DFT results

## ordered Sn0.5Ge0.5Se2 (P2_1/c, #14), +0.8% [010] uniaxial strain
LDA results
energy relative to the unstrained cell: 0.010 meV/atom
uniaxial stress, positive in tension: 0.144 GPa

## ordered Cd0.25Zn0.25Hg0.5Te (P-42m, #111), +2% [001] uniaxial strain
LDA results
energy relative to the unstrained cell: 1.131 meV/atom
uniaxial stress, positive in tension: 0.593 GPa

## MnFeAlAs (P21), +2% uniaxial strain along [100]
PET-OMat-S (machine-learned potential) results
energy relative to the unstrained cell: 2.651 meV/atom
uniaxial stress, positive in tension: 3.145 GPa

## lead cadmium telluride (Pb3CdTe4) (Imma, #74), -2.4% equibiaxial strain in (100), other strain components zero
PET-OMAD-S (machine-learned potential) results
energy relative to the unstrained cell: 15.30 meV/atom
mean in-plane stress, positive in tension: -3.463 GPa

## sodium lanthanum zirconium oxide (NaLaZr2O6) (Pmma, #51), +3.6% equibiaxial strain in (010), other strain components zero
CHGNet 0.3.0 (machine-learned potential) results
energy relative to the unstrained cell: 32.97 meV/atom
mean in-plane stress, positive in tension: 9.795 GPa

## FeCd13 intermetallic (C2/m, #12), -3% [010] uniaxial strain
GGA-PBEsol results
remark: doubtful
energy relative to the unstrained cell: 2.083 meV/atom

## SnGeSi (Imm2, #44), uniaxial ε_[100] = +3%, ε⊥ = 0
LAK results
energy relative to the unstrained cell: 8.891 meV/atom
uniaxial stress, positive in tension: 3.441 GPa

## Ag3Zn3Sn2 intermetallic (Pm, #6), (010) in-plane biaxial strain of +1%
MACE-MPA-0 (machine-learned potential) results
energy relative to the unstrained cell: 0.455 meV/atom
mean in-plane stress, positive in tension: 0.369 GPa

## ordered RuGe0.75Si0.25 (R3, #146), (0001) in-plane biaxial strain of +1%
GGA-PBE results
energy relative to the unstrained cell: 3.180 meV/atom
mean in-plane stress, positive in tension: 3.651 GPa

## lead nickel tin sulfide (PbNi3SnS2) (R-3m, #166), +2.4% equibiaxial strain in (0001), other strain components zero
SevenNet-l3i5 (machine-learned potential) results
energy relative to the unstrained cell: 8.967 meV/atom
mean in-plane stress, positive in tension: 3.199 GPa

## barium hafnium titanium oxide (Ba3HfTi2O9) (P4mm, #99), (001) in-plane biaxial strain of -1.2%
GGA-PBE results
energy relative to the unstrained cell: 3.080 meV/atom
mean in-plane stress, positive in tension: -2.862 GPa

## La2IrIn8 intermetallic (P4/mmm, #123), (001) in-plane biaxial strain of +1.2%
CHGNet 0.3.0 (machine-learned potential) results
energy relative to the unstrained cell: 0.659 meV/atom
mean in-plane stress, positive in tension: 0.337 GPa

## ordered PbHf0.5Ti0.5O3 (Fm-3m, #225), +2% equibiaxial strain in (001), other strain components zero
r²SCAN results
remark: doubtful
energy relative to the unstrained cell: 12.96 meV/atom

## Ti2CSn MAX phase (P6_3/mmc, #194), +0.75% shear, axes [11-20] and [1-100]
GGA-PBE results
energy relative to the unstrained cell: 0.216 meV/atom
shear stress: 0.628 GPa

## Ta2W3 (Fmmm), +1% uniaxial strain along [100]
PET-OMat-S (machine-learned potential) results
energy relative to the unstrained cell: 1.395 meV/atom
uniaxial stress, positive in tension: 2.648 GPa

## PbBi intermetallic (P4/mmm, #123), -3% equibiaxial strain in (110), other strain components zero
GGA-PBEsol results
remark: doubtful
energy relative to the unstrained cell: 20.47 meV/atom

## rutile MgF2, +1.6% equibiaxial strain in (001), other strain components zero
CHGNet 0.3.0 (machine-learned potential) results
energy relative to the unstrained cell: 3.009 meV/atom
mean in-plane stress, positive in tension: 2.574 GPa

## beta-Ge3N4, +1.6% [0001] uniaxial strain
PET-OMat-S+D3(BJ) (machine-learned potential) results
energy relative to the unstrained cell: 3.586 meV/atom
uniaxial stress, positive in tension: 5.669 GPa

## SnGeSi2O8 (Pmmm), +2.4% uniaxial strain along [010], other dimensions held
MACE-MPA-0+D3(BJ) (machine-learned potential) results
energy relative to the unstrained cell: 8.091 meV/atom
uniaxial stress, positive in tension: 10.93 GPa

## ordered Ge0.75Si0.25 (P-3m1, #164), +1.6% [0001] uniaxial strain
PET-OMAD-S (machine-learned potential) results
energy relative to the unstrained cell: 2.409 meV/atom
uniaxial stress, positive in tension: 2.129 GPa

## aluminum niobium oxide (AlNbO4) (Imm2, #44), (001) in-plane biaxial strain of +1%
PET-MAD-S 1.6 (machine-learned potential) results
energy relative to the unstrained cell: 1.174 meV/atom
mean in-plane stress, positive in tension: 1.098 GPa

## barium tin titanium oxide (Ba2SnTiO6) (P4/mmm, #123), (110) in-plane biaxial strain of +0.5%
rigid-ion Morse (force field) results
energy relative to the unstrained cell: 0.678 meV/atom
mean in-plane stress, positive in tension: 1.606 GPa

## ordered Ba0.5Sr0.5RuO3 (P4/mmm, #123), (100) in-plane biaxial strain of -1%
MACE-MPA-0 (machine-learned potential) results
energy relative to the unstrained cell: 1.728 meV/atom
mean in-plane stress, positive in tension: -2.166 GPa

## ordered W0.75Mo0.25O3 (Pmm2, #25), +1.2% [010] uniaxial strain
PET-OMAD-S (machine-learned potential) results
energy relative to the unstrained cell: 1.228 meV/atom
uniaxial stress, positive in tension: 2.402 GPa